{"formula": "substitutional Ta at the Co site 4.3 Å below the Co/Si-terminated CoSi(100) surface", "xc": "rev-vdW-DF2", "signed vertical distance of Ta above the clean slab's top atoms [Å]": -4.23, "Ta offset from the lattice site [Å]": 0.12, "Ta–Si nearest-neighbour distance [Å]": 2.44, "Ta–Co nearest-neighbour distance [Å]": 2.65, "QTAIM charge of Ta [e]": 0.83, "Δr_max (host atoms) [Å]": 0.29}